Simulation summary

monoclinic (P21/c) HfO2 with Zr on 50% of the cation sites, with the dopants filling adjacent cation planes in turn, normal to the polar phase's c axis, stress-free, Hf16Zr16O64 cell; r2SCAN+rVV10; effective number of nearest neighbors of Zr: 6.7; average bond distance of Zr to its bonded neighbors: 2.140 Å; effective number of nearest neighbors of Hf: 6.7; average bond distance of Hf to its bonded neighbors: 2.128 Å; effective number of nearest neighbors of O: 3.4; average bond distance of O to its bonded neighbors: 2.135 Å
polar Pca2₁ orthorhombic ZrO2, (111) film at -2% biaxial strain; r2SCAN+rVV10; effective number of nearest neighbors of Zr: 6.8; average bond distance of Zr to its bonded neighbors: 2.133 Å; effective number of nearest neighbors of O: 3.4; average bond distance of O to its bonded neighbors: 2.131 Å
P42/nmc ZrO2 containing 1.56% uncompensated V_O per O site, clamped to the polar phase's (111) plane at +2% biaxial strain, in its own lowest orientation, Zr32O63 cell; r2SCAN+rVV10; effective number of nearest neighbors of Zr: 6.2; average bond distance of Zr to its bonded neighbors: 2.148 Å; effective number of nearest neighbors of O: 3.2; average bond distance of O to its bonded neighbors: 2.148 Å
perovskite polymorph of CaZrO3, (001) film at -1% biaxial strain, space group P21/m; r2SCAN+rVV10 (remark: not checked against measurements); effective number of neighbours coordinating zirconium: 6; maximum displacement d_max of Zr from its ideal site: 0.00 Å; maximum displacement d_max of O from its ideal site: 0.67 Å